w-BN (P63mc), Si substituting for N, 1 in 18 by SevenNet-l3i5 (machine-learned potential) => substitution energy 7.87 eV
hexagonal MoZrS<sub>4</sub> (P-6m2, no. 187), selenium on the sulfur site (Se<sub>S</sub>) (next to 3 Mo), substitution level 1/16 by PBE+D3(BJ) => substitution energy 0.28 eV
hexagonal TaSnS<sub>2</sub> (P6<sub>3</sub>/mmc, no. 194), selenium on the sulfur site (Se<sub>S</sub>), substitution level 1/16 by SevenNet-l3i5 (machine-learned potential) => substitution energy 0.48 eV
SnSiGe2 (Pm), Bi substituting for Si (site 1 of 3), 1 in 6 by GGA-PBE (remark: doubtful) => substitution energy 0.59 eV
PdCuSi2Ge2 (R3m), In substituting for Si (10-fold site), 1 in 8 by GGA-PBE => substitution energy -0.24 eV
WSSe, Cl substituting for S in a sheet, 1 in 12 by GGA-PBE (remark: doubtful: it includes the strain energy of another functional's geometry) => substitution energy 1.75 eV
C15 ZrV<sub>2</sub>, scandium on the zirconium site (Sc<sub>Zr</sub>), substitution level 1/8 by PET-OMat-S (machine-learned potential) => substitution energy 0.67 eV
rhombohedral Li<sub>2</sub>CdZnP<sub>2</sub> (R3m, no. 160), palladium on the zinc site (Pd<sub>Zn</sub>), in-plane biaxial strain of +2%, (0001) orientation (pseudocubic {111}), 1-in-4 substitution by GGA-PBEsol (remark: doubtful) => substitution energy 0.49 eV
trigonal ordered In<sub>0.25</sub>Ga<sub>0.75</sub>Se (P3m1, no. 156), aluminum on the indium site (Al<sub>In</sub>), substitution level 1/4 by r²SCAN+D3(BJ) => substitution energy -0.60 eV
rhombohedral Na<sub>3</sub>AgO (R-3m, no. 166), mercury on the silver site (Hg<sub>Ag</sub>), substitution level 1/7 by PBE+D3(BJ) (remark: doubtful: it includes the strain energy of another functional's geometry) => substitution energy -0.62 eV
rutile SnO<sub>2</sub> (P4<sub>2</sub>/mnm, no. 136), phosphorus on the oxygen site (P<sub>O</sub>), substitution level 1/16 by DFT-LDA (remark: doubtful: it includes the strain energy of another functional's geometry) => substitution energy 6.54 eV
hexagonal ordered Ge<sub>0.75</sub>Si<sub>0.25</sub> (P6<sub>3</sub>mc, no. 186), arsenic on the germanium site (As<sub>Ge</sub>) (next to 1 Ge and 3 Si), -1.6% (0001) epitaxial strain, dopant fraction 1/24 by GGA-PBE (remark: doubtful: it includes the strain energy of another functional's geometry) => substitution energy 0.55 eV
trigonal NbMoSe<sub>3</sub>Te (P3m1, no. 156), iron on the niobium site (Fe<sub>Nb</sub>), substitution level 1/4 by LAK (remark: doubtful: it includes the strain energy of another functional's geometry) => substitution energy 2.28 eV
orthorhombic PdSi, silver on the palladium site (Ag<sub>Pd</sub>), substitution level 1/16 by GGA-PBEsol => substitution energy 1.97 eV
BeLa3PS4 (P-43m), Ag substituting for Be, 1 in 4 by GGA-PBEsol => substitution energy 2.68 eV
orthorhombic VMoB<sub>4</sub> (Pmmm, no. 47), tungsten on the vanadium site (W<sub>V</sub>), substitution level 1/4 by r²SCAN+SOC => substitution energy 2.13 eV
trigonal TaMoS<sub>3</sub>Se (P3m1, no. 156), bismuth on the sulfur site (Bi<sub>S</sub>) (site 1 of 3), substitution level 1/12 by optB88-vdW (remark: doubtful: it includes the strain energy of another functional's geometry) => substitution energy 2.53 eV
trigonal In<sub>2</sub>GaN<sub>3</sub> (P3m1, no. 156), aluminum on the gallium site (Al<sub>Ga</sub>) (site 1 of 2), substitution level 1/6 by PET-OMat-S+D3(BJ) (machine-learned potential) => substitution energy -1.62 eV
Sn3PtSe8 (P2/m), Sb substituting for Sn (site 3 of 3), 1 in 6 by PET-OMat-S (machine-learned potential) (remark: doubtful: it includes the strain energy of another functional's geometry) => substitution energy 0.64 eV
Na2Li2Ba3SrH12 (P-4m2), Hg substituting for Li, 1 in 4 by MACE-MPA-0 (machine-learned potential) => substitution energy 3.22 eV
cubic Cs<sub>2</sub>AgAlCl<sub>6</sub> (Fm-3m, no. 225), germanium on the aluminum site (Ge<sub>Al</sub>), substitution level 1/4 by r²SCAN+D3(BJ)-ATM (remark: doubtful: it includes the strain energy of another functional's geometry) => substitution energy 3.57 eV
NaSnN (P63mc), Sb substituting for Sn, 1 in 8 by GGA-PBEsol => substitution energy 1.00 eV
trigonal ordered GaSe<sub>0.75</sub>S<sub>0.25</sub> (P3m1, no. 156), mercury on the gallium site (Hg<sub>Ga</sub>) (site 1 of 4), substitution level 1/16 by DFT-LDA (remark: doubtful: it includes the strain energy of another functional's geometry) => substitution energy 1.40 eV
GaAlO3 (R-3), Pb substituting for Ga, 1 in 8 by MACE-MPA-0 (machine-learned potential) => substitution energy 4.13 eV